DFT results

According to PET-OMAD-S (machine-learned potential), orthorhombic Ga2PbSe2Te2 [Cccm] (remark: without LO-TO splitting) has a top zone-centre optical mode of 253 cm^-1.

At the DFT-PBEsol level, trigonal ZnCd2Se2Te [P3m1] (remark: without LO-TO splitting) shows a top zone-centre optical mode of 216 cm^-1.

At the PET-OMat-S (machine-learned potential) level, Ti4CuTe8 [F-43m] (remark: without LO-TO splitting) shows a top zone-centre optical mode of 242 cm^-1.

According to MACE-MPA-0 (machine-learned potential), monoclinic SnBa2O2S2 [P21/m] (remark: without LO-TO splitting) has a top zone-centre optical mode of 589 cm^-1.

According to DFT-r2SCAN, BaB2O4 [R3c] (+2% uniaxial strain along [0001], other dimensions held) (remark: without LO-TO splitting) has a top zone-centre optical mode of 1545 cm^-1.

At the MACE-MPA-0 (machine-learned potential) level, tetragonal SnHfSr3O7 [I4mm] (remark: without LO-TO splitting) shows a top zone-centre optical mode of 694 cm^-1.

At the PET-OMat-S (machine-learned potential) level, CuSc4MnSe8 [R3m] (remark: without LO-TO splitting) shows a top zone-centre optical mode of 280 cm^-1.

At the MACE-MPA-0 (machine-learned potential) level, Ba3La6CoNi2 [P-31m] (remark: without LO-TO splitting) shows a top zone-centre optical mode of 135 cm^-1.

According to DFT-HSE06, orthorhombic GaAl [Cmcm] (lattice parameters set to AlSb values) (remark: without LO-TO splitting) has a top zone-centre optical mode of 202 cm^-1.

At the DFT-PBEsol level, tetragonal TiHf3Ba4O11 [P4mm] (remark: without LO-TO splitting) shows a top zone-centre optical mode of 823 cm^-1.

At the MACE-MPA-0 (machine-learned potential) level, trigonal V3Ti3CN5 [P3m1] (remark: without LO-TO splitting) shows a top zone-centre optical mode of 608 cm^-1.

According to DFT-PBEsol, tetragonal Ag3PdSc4 [P4/mmm] (remark: without LO-TO splitting) has a top zone-centre optical mode of 236 cm^-1.

At the PET-OMat-S (machine-learned potential) level, tetragonal Pb3PtBa [I4mm] (remark: without LO-TO splitting) shows a top zone-centre optical mode of 126 cm^-1.

According to MACE-MPA-0 (machine-learned potential), WMo2Ni [P4/mmm] (remark: without LO-TO splitting) has a top zone-centre optical mode of 195 cm^-1.

According to DFT-PBEsol, tetragonal ZrSr2O2S2 [I4/mmm] (remark: without LO-TO splitting) has a top zone-centre optical mode of 470 cm^-1.

At the MACE-MPA-0 (machine-learned potential) level, cubic NiFeTaTi [F-43m] (remark: without LO-TO splitting) shows a top zone-centre optical mode of 216 cm^-1.

At the PET-OMat-S (machine-learned potential) level, tetragonal AgY2Mg [P4mm] (remark: without LO-TO splitting) shows a top zone-centre optical mode of 228 cm^-1.

According to SevenNet-l3i5 (machine-learned potential), tetragonal Co2MoW [P4/mmm] (remark: without LO-TO splitting) has a top zone-centre optical mode of 246 cm^-1.

At the DFT-PBEsol level, tetragonal Al6Ni4PtIr [I4mm] (remark: without LO-TO splitting) shows a top zone-centre optical mode of 369 cm^-1.

At the DFT-PBEsol level, Pd2FeCo [Imm2] (remark: without LO-TO splitting) shows a top zone-centre optical mode of 287 cm^-1.

At the DFT-PBEsol level, InGa3Al2N6 [C222] (-3% biaxial strain in the (001) plane, other dimensions held) (remark: without LO-TO splitting) shows a top zone-centre optical mode of 762 cm^-1.

At the DFT-HSE06 level, MoNi3 [P63/mmc] (remark: without LO-TO splitting) shows a top zone-centre optical mode of 267 cm^-1.

According to rVV10, C22H14N2 [P21/c] (at 1 GPa) (remark: without LO-TO splitting) has a top zone-centre optical mode of 3430 cm^-1.

According to PET-OMat-S (machine-learned potential), Li2MgGeTe4 [I-4] (remark: without LO-TO splitting) has a top zone-centre optical mode of 316 cm^-1.